Computed values

When the dissociation of CF$_{3}$SO$_{3}$H into CF$_{3}$SO$_{3}$ and H in the gas phase (parent molecule: trifluoromethanesulfonic acid) is calculated with ωB97M-V//ωB97X-D3(BJ) (remark: not checked against measurements), the bond dissociation energy (BDE) at 0 K is 4.70 eV.

We ran r2SCAN-D4//ωB97X-D3(BJ) on the gas-phase dissociation PH(NH2) → P(NH2) + H (remark: not checked against measurements; a structure keeps a stray imaginary mode; a ground state's spin is unsure) and found that its bond dissociation energy (BDE) at 0 K is 3.17 eV.

When the gas-phase dissociation Si(OMe)3(OEt) → Si(OMe)2(OEt) + OCH3 is calculated with ωB97M-V//ωB97X-D3(BJ) (remark: not checked against measurements), the bond dissociation energy (BDE) at 0 K is 5.36 eV.

When the gas-phase dissociation InMe(dmae) → InMe + dmae (dmae: 2-dimethylaminoethoxo) is calculated with PBE0-D3(BJ)//ωB97X-D3(BJ) (remark: not checked against measurements), the bond dissociation energy (BDE) at 0 K is 2.22 eV.